Formula, Space group, Theory, Average volume per atom [Å³/atom]
Ti7Rh4Ir2B8, Pm, r²SCAN, 11.1
Al₃Tb₂Ge₄, "Cmce, No. 64", r²SCAN, 19.2
V₂YB₆, "P6/mmm, No. 191", r²SCAN, 9.3
Ni₁₆Zr₃Tb₅As₁₂, "P6̄2m, No. 189", r²SCAN, 15.2
Mg2Au9, C2/m, r²SCAN, 17.4
LaCa₅Te₆, "C2/m, No. 12", r²SCAN+rVV10, 32.1
Zn₄Pt₃RhSr₂, "P4̄m2, No. 115", r²SCAN, 19.3
β-In₂CdSe₄, "I4̄, No. 82", r²SCAN+rVV10, 28.6
AlIrCoFe, "F4̄3m, No. 216", r²SCAN, 12.7
TlRbCs₂I₄, "P2/m, No. 10", r²SCAN+rVV10, 50.5
RuSc₂Ge, "P4/mmm, No. 123", r²SCAN, 17.4
Ag2MnF5, C2/c, r²SCAN+U, 13.9
Ca2Ru2Ge2C, C2/m, r²SCAN, 18.1
inverse Heusler GaNiMn₂, "F4̄3m, No. 216", r²SCAN, 12.9
Ga₄Ir₅Mo, "P4/mmm, No. 123", r²SCAN, 14.0
Sn₂PtBa, "Cmcm, No. 63", r²SCAN, 27.6
Li2MgZnF6, R3, r²SCAN, 10.0
TaBaCs₅P₄, "Cc, No. 9", r²SCAN+rVV10, 37.6
PtPm₂BaO₅, "P4/mbm, No. 127", r²SCAN, 14.9
Mo4MnSiB2, I4/mcm, r²SCAN, 12.1
Ag₄AsSe₃, "Cc, No. 9", r²SCAN, 23.6
C13H11ClN2O7, P-1, r²SCAN+rVV10, 10.1
MnBaH₂Cl₈, "C2/m, No. 12", r²SCAN+U+rVV10, 23.3
Tm3Ni6Al2, Im-3m, r²SCAN, 15.3
Sr2PdPtN, P4/mmm, r²SCAN, 21.9
VTi₈Si₂, "C2/m, No. 12", r²SCAN, 16.2
Zn₂NbHf₂, "C2/m, No. 12", r²SCAN, 18.0
Sn₂TiTlCl₈, "P1̄, No. 2", r²SCAN+U+rVV10, 26.5
GdRbFr₂Cl₆, "Fm3̄m, No. 225", r²SCAN+rVV10, 37.0
Ga₃ZnCa₂, "Cm, No. 8", r²SCAN, 20.8
ZnIr₃W₂, "P4/mmm, No. 123", r²SCAN, 14.5
Rh₃YSi₂, "P6/mmm, No. 191", r²SCAN, 15.9